r2SCAN run on Y2AuAl [Amm2] finished: formation enthalpy = -0.69 eV atom⁻¹
r²SCAN+rVV10 run on AgInI4 [I-4] finished: formation enthalpy = -0.50 eV atom⁻¹
r2SCAN run on monoclinic PbB₂S₄ [P2₁/c, no. 14] finished: formation enthalpy = -0.57 eV atom⁻¹
r²SCAN+U+rVV10 run on monoclinic V₃OF₁₁ [Pc, no. 7] finished: formation enthalpy = -2.88 eV atom⁻¹